When Ag3AuSb4Te4 (space group P1) (Cm order) is calculated with HSE12s, the computed electronic band gap is 0.0 eV.

When Ag₂EuSi₂ (space group I4/mmm) ((110) in-plane biaxial strain of +1.6%, no out-of-plane cell relaxation) is calculated with r2SCAN meta-GGA, the near-Fermi-level density of states (DOS, window half-width ≈ 0.2 eV) is 1.029 states/eV per atom, the spin polarization near the Fermi level is 73.96 % and the maximum atom-resolved spin moment is 6.414 μ_B.